When a 4-atom Ag cluster on monolayer 1T-HfS2 (unreacted with the surface) is calculated with HSE06+D3(BJ)//r2SCAN+rVV10 (remark: the same calculation in r2SCAN+rVV10 missed its lab check; the program warned about an electronic state), the energy of the heaped or upright form less the flat-lying form is -0.49 eV.
We ran r2SCAN-D4/SMD//B3LYP-D4 on the aqueous cleavage of the Ge-S bond of Ge(OH)3-SGeH3 (a cluster model of sulfur-passivated germanium) by HF (3 additional explicit water molecules, 1 M etchant, associative mechanism) (remark: this method missed its lab check) and found that its ΔG_RC relative to isolated reactants (T = 25 °C) is 18.2 kJ/mol, its Gibbs free energy change at 25 °C from the separated reactants to transition state 1 (Ge-F bond-forming step) is 57.2 kJ/mol, its ΔG(separated reactants → intermediate adduct) at 25 °C is 9.4 kJ/mol, its ΔG(TS2, Ge–S cleavage + 2 H transfers) vs. separated reactants at 25 °C is 63.9 kJ/mol and its Gibbs free energy of the product complex relative to the separated reactants at 25 °C is 30.0 kJ/mol.
When the reaction AlH2(CH3O)* → AlH(CH3O)* + H* on Al-terminated Al3Ta(110) is calculated with optB88-vdW//rev-vdW-DF2 (remark: the same calculation in rev-vdW-DF2 missed its lab check; the top lies below the separated reactants or products), the barrier height from the adsorbed reactant to the transition state is 0.50 eV and the apparent activation barrier, referenced to the gas-phase reactant is -1.96 eV.
When an O atom (bonded to 1 In, 1 Ga and 1 Zn; to 1 In and 2 Ga without the defect; 2.25 Å from the defect) at an O vacancy (charge +2; the missing O was bonded to 1 Ga and 2 Zn; nearest metals Zn at 2.3 Å, Ga at 2.3 Å, Ga at 3.0 Å, Zn at 3.2 Å and Ga at 3.8 Å) in low-density a-InGaZnO4 (ρ = 5.53 g/cm³) is calculated with r2SCAN (remark: not checked against measurements; a learned potential made the glass; includes a lasting rearrangement of the glass; without the cell's charged background, about 0.2 eV higher per unit of positive charge; with the core hole its sign may differ), the O 1s XPS binding energy shift (initial-state approximation) referenced to the mean of all O sites in the defect-free film is 0.34 eV and the initial-state O 1s core-level binding energy shift relative to the same atom in the defect-free structure is -0.13 eV.
When cyclo[C(C)CCHCHCH]* -> CCHCHCHCC* on Al/Ni-terminated NiAl(110) is calculated with optB88-vdW//rev-vdW-DF2 (remark: not checked against measurements), the reaction energy at infinite separation of the adsorbed species is 0.10 eV.
When the band of the umbrella of CH3 bonded to Si (3 modes per cell) at the reacting site after the step O-H* + SiMe3(NMe2) → O-SiMe3* + HNMe2 on HfO2(001) (monoclinic, hydroxylated, 7.6 bridging OH/nm²) (1.1 nm² surface cell) is calculated with PBEsol (remark: such values missed their lab check in r2SCAN+rVV10; the product may have lower forms), the mean harmonic wavenumber weighted by IR intensity is 1199 cm^-1.
We ran HSE06 on a substitutional K impurity at the Al site (K(Al)) in corundum (Al2O3) (remark: this charge state isn't settled) and found that its d_NN(K–O) at q = +2 is 2.19 angstrom, its K displacement from the ideal lattice site, charge state +2 is 0.56 angstrom, its d_NN(K–O) at q = +1 is 2.19 angstrom, its K displacement from the ideal lattice site, charge state +1 is 0.53 angstrom, its d_NN(K–O) at q = -1 is 2.13 angstrom and its K displacement from the ideal lattice site, charge state -1 is 0.54 angstrom.
When the CuAl2(001) surface reaction CH3CCHCCH3* → CH3CCHCCH2* + H* (θ phase, Al-terminated slab, 10.9 at./nm² of preadsorbed O) (supercell area of 1.46 nm²) is calculated with RPBE//rev-vdW-DF2 (remark: the surface itself rearranges; the layer has a lower arrangement that the search missed; the barrier may be too high, as the path starts above the reactants' lowest state; the layer rearranges into a higher form than its reference, and a lower one may exist; may include a further rebuilding of the surface), the barrier height from the adsorbed reactant to the transition state is 2.38 eV.
We ran transition-state theory on optB88-vdW//r2SCAN+rVV10 on the reaction Si(nBu)(OH)3 → C4H11O3Si* + H* (by O-H scission, with the H going to the surface's N; Si(nBu)(OH)3 = butyltrihydroxysilane) on pristine (100) surface of TiN (1.16 nm² supercell, gas pressure 10 Pa) (remark: r2SCAN+rVV10 missed its lab check on sticking probabilities) and found that its Arrhenius E_a of the reaction from the adsorbed state at 250 °C is 0.34 eV, its log10 k_fwd (k_fwd in s⁻¹, adsorbed reactant) at 250 °C is 11.0, its log10 of the back-reaction rate constant in s⁻¹ at 250 °C is 8.7 and its log10 of the gross forward rate per site in s⁻¹ at 250 °C, not corrected for the reverse reaction is 4.3.
We ran transition-state theory on ωB97M-V//r2SCAN+rVV10 on the reaction O-H* + AlCl3 → O-AlCl2* + HCl at a full inhibitor layer of (dimethylamino)trimethylsilane (bound by SiMe3(NMe2) + H* → SiC3H9* + C2H7N; 2.8 per nm²), less one molecule per cell, on amorphous SiO2 surface bearing 4.1 OH groups per nm² (1.45 nm² supercell, gas pressure 10 Pa) (remark: not checked against measurements; one patch of a glass that a learned potential made; the slab has a lower form; with estimated vibrations) and found that its Arrhenius E_a of the reaction from the adsorbed state at 250 °C is 0.69 eV, its log10 k_fwd (k_fwd in s⁻¹, adsorbed reactant) at 250 °C is 6.4, its log10 of the back-reaction rate constant in s⁻¹ at 250 °C is 7.3, its activation energy from the local Arrhenius slope for gaseous product desorption at 250 °C is 0.28 eV, its log10 of the desorption rate constant of the gaseous product in s⁻¹ at 250 °C is 13.0 and its lg of the reactive collision probability at the surface at 250 °C is 0.0.
When the reaction Si2* → 2 Si* on Co/Si-terminated CoSi(100) is calculated with harmonic transition-state theory on RPBE//rev-vdW-DF2 (remark: the saddle has no imaginary mode on a rigid slab), the log10 of the rate constant of the forward reaction in s⁻¹ at 200 °C is 9.5, the log10 of the rate constant of the forward reaction in s⁻¹ at 300 °C is 10.1, the log10 of the rate constant of the forward reaction in s⁻¹ at 400 °C is 10.5 and the log10 of the backward rate constant in site⁻¹ s⁻¹ at 300 °C and unit coverages is 12.9.
When Bi cluster with 3 atoms on Mo(110) (prior to any reaction with the substrate) is calculated with r2SCAN+rVV10 (remark: this method missed its lab check), the energy of the heaped or upright form less the flat-lying form is 3.21 eV.
We ran collision-limit rate theory on CCSD(T)//ωB97X-D3(BJ) on the bimolecular gas-phase exchange ZrCl4 + BH3 → ZrHCl3 + BH2Cl (remark: not checked against measurements; no saddle was found, and the real rate may be far lower) and found that its log10 of an upper limit on the rate constant (cm³ molecule⁻¹ s⁻¹) at 100 °C in the high-pressure limit is -22.5, its log10 of an upper limit on the rate constant (cm³ molecule⁻¹ s⁻¹) at 200 °C in the high-pressure limit is -19.4, its log10 of an upper limit on the rate constant (cm³ molecule⁻¹ s⁻¹) at 300 °C in the high-pressure limit is -17.3 and its log10 of an upper limit on the rate constant (cm³ molecule⁻¹ s⁻¹) at 400 °C in the high-pressure limit is -15.9.
We ran r2SCAN on an In atom (bonded to 6 O; to 5 O without the defect; 3.76 Å from the defect) at an O vacancy (charge 0; the missing O was bonded to 2 In and 1 Zn; nearest metals In at 1.4 Å, In at 2.1 Å, Zn at 2.2 Å, In at 3.2 Å and Zn at 3.3 Å) in amorphous In-Ga-Zn oxide (In:Ga:Zn = 5:1:3) (remark: such values missed their lab check, which had only other elements; a learned potential made the glass) and found that its ¹¹⁵In quadrupolar coupling constant C_Q is 223 MHz and its quadrupolar asymmetry is 0.20.
When the gas-phase reaction Mg(OMe)2 + NH3 → Mg(NH2)(OMe) + MeOH is calculated with CCSD(T)//PBE0-D3(BJ) (remark: not checked against measurements; the saddle lies below the separated products; the reactants first form a complex; the barrier from the reactants' complex may be much higher), the H_TS − ΣH(separated reactants) at 298 K, one step is -33.3 kJ/mol.
When R3m-phase InGaZnO4 doped on the In site at Si/(Si + In) = 11.1 at.% (1.4×10²¹ Si atoms/cm³) (Ga/Zn layer-ordered crystal, periodic neutral dopants, pristine r2SCAN cell, no SOC) is calculated with HSE06 on r2SCAN geometries (remark: this method missed its lab check), the calculated change in E_g with doping (host-like valence edge to host-like conduction edge) is -0.277 eV.
We ran RPBE//rev-vdW-DF2 on the reaction Ru(EtCp)(dmpd)* → Ru(CH3C(CH)CHC(CH2)CH3)(EtCp)* + H* on Ru(0001) (dmpd: 2,4-dimethylpentadienyl) and found that its apparent activation barrier, referenced to the gas-phase reactant is 1.69 eV.
We ran HSE06-D3(BJ)//r2SCAN+rVV10 with a ωB97M-V cluster correction on the reaction Si-H* + AlCl3 → Si-AlCl2* + HCl (ligand exchange on a hydrogen-ended surface) on Si(111), with one H on each top Si atom (1.15 nm² cell) (remark: not checked against measurements) and found that its initial-state adsorption energy ΔE_ads (negative if energetically favourable) is -0.72 eV, its overall reaction energy ΔE (isolated reactants → isolated products) is 0.90 eV, its energy of the adsorbed products relative to the separated reactants, prior to desorption is 0.43 eV and its ΔE_des (gaseous product) is 0.48 eV.
When interstitial O in Al3Ti [I4/mmm] (D022 structure) is calculated with PBEsol (remark: not checked against measurements), the formation energy relative to the most stable O site in the extreme Al-rich limit, where a native defect has zero formation energy is 0.35 eV, the formation energy relative to the most stable O site in the extreme Ti-rich limit, where a native defect has zero formation energy is 0.00 eV and the E_f − E_f,min for O sites at mid-range chemical potentials is 0.00 eV.
When the gas-phase reaction WO(NH2)4 → WO(NH2)3 + NH2 is calculated with a collision-limit estimate on PBE0-D3(BJ) (remark: not checked against measurements), the log10 of the upper-bound first-order rate constant (s⁻¹) in the high-pressure limit at 200 °C is -11.5, the log10 of the upper-bound first-order rate constant (s⁻¹) in the high-pressure limit at 300 °C is -6.1 and the log10 of the upper-bound first-order rate constant (s⁻¹) in the high-pressure limit at 400 °C is -2.4.
When the gas-phase reaction Si(CH3)3(OCH3) + cyclo[NHSiH2NHSiH2] → Si(CH3)3(cyclo[NSiH2NHSiH2]) + CH3OH (second reactant: a molecular model of a silazane ring of two Si; surface modeled: silicon nitride) is calculated with ωB97X-D3(BJ), the internuclear separation of the reacting Si–O bond in the first reactant is 1.66 angstrom, the Si-O Mayer BO (reacting bond, reactant 1) is 1.12 and the Hirshfeld stockholder charge of the first reactant's silicon atom is 0.43 e.
When hydrogen interstitial close to the amorphous HfO2/amorphous InGa3Zn2O8 interface (z = 3.3 Å into a-InGa3Zn2O8 (z = 0 at interface 2), nearest bonded atoms 1 O at q = +1 and 1 O at q = -1) is calculated with HSE06 (remark: one site in one model; one charge is only metastable; includes a wider rearrangement of the stack; the H stays a proton, with its electrons on the stack's own atoms; not converged with the cell's size; a charge may be bound only by the small cell; its depth differs with its charge; this method missed its lab check), the ε(+1/0) − E_VBM, a-InGa3Zn2O8 is 4.38 eV, the CTL (+1/0) depth below the a-InGa3Zn2O8 CBM is -1.52 eV, the ε(+1/0) − E_VBM, a-HfO2 is 4.22 eV and the CTL (+1/0) depth below the a-HfO2 CBM is 1.34 eV.
We ran PBE0-D3(BJ) on r2SCAN+rVV10 geometries on the reaction P-O + NH3 → P-NH2 + H-O of one molecule with one P-O bond in PSG with a 1:8 P:Si atomic ratio (modeled as Si32P4O74) (lowest-lying among such bonds considered) (remark: the same calculation in r2SCAN+rVV10 missed its lab check on reaction energies; the glass is a bond-switching model) and found that its energy of reaction from the separated gas molecule and glass, negative when energetically favored is -0.56 eV.
When CH2CH(ads) → C2H2(ads) + H(ads) on Al-terminated RuAl(100) is calculated with r2SCAN+rVV10//rev-vdW-DF2 (remark: not checked against measurements), the reaction energy at infinite separation of the adsorbed species is 0.63 eV.